DFT results

Within LDA on r2SCAN+rVV10 geometries, a free-standing (101) film of 6 cation layers cut from tetragonal (P42/nmc) HfO2 (indexed on a 3.6 × 3.6 × 5.2 Å cell, bare, doped with 1 La for Hf and 1 F for O per 45 Å² cell, dopants in the outermost cation layer) (remark: the same calculation in r2SCAN+rVV10 missed its lab check; the doped film is only metastable; the doped film is only metastable with the dopants in the middle) is found to have a segregation energy E_seg relative to the centre of the film (negative if favourable) of -2.243 eV per La.